DFT results

Compound & Case & Functional & Remark & Result & measured \\
\hline
the aqueous equilibrium [Ru(H2O)6]³⁺ + C2H6O2 ⇌ [Ru(C2H6O2)(H2O)4]³⁺ + 2 H2O & ligand, in any protonation state: ethylene glycol & PBE0-D3(BJ)/SMD//B3LYP-D4 with 12 explicit outer waters & the same calculation in ωB97M-V/SMD missed its lab check; the method's mean absolute error on like measurements is 2.2 log units & common logarithm of the equilibrium binding constant at 25 °C 1.6 & - \\
CuAl2-type BMo2 & - & RPBE//rev-vdW-DF2 & not checked against measurements & formation enthalpy -0.32 eV per atom & formation enthalpy = -25.5 kcal/mol (298 K) \\